formula, symmetry, functional, net moment [μB/atom]
cubic KZnF3, -, DFT-r2SCAN, 0.0
Y4ThAs5, "I4/m, No. 87", DFT-r2SCAN, 0.0
Li2BaPb3, P6/mmm, DFT-r2SCAN, 0.0
FeB-type HfB, "Pnma, No. 62", DFT-PBEsol, 0.0
CsAuSiS3, C2/m, r2SCAN+rVV10, 0.0
Ba3NF3, "Pm-3m, No. 221", DFT-r2SCAN, 0.0
Sc2Zr2N3, "C2/m, No. 12", DFT-r2SCAN, 0.0
Ag2CdGeS4, "I-4, No. 82", r2SCAN+rVV10, 0.0
Ba2Mg6Si3, "P-62m, No. 189", DFT-r2SCAN, 0.0
Bi2GeTe4, R-3m, HSE06+D3, 0.0
Hg2CdSeS2, Cmc21, r2SCAN+rVV10, 0.0
beta-RuP4, -, r2SCAN+rVV10, 0.0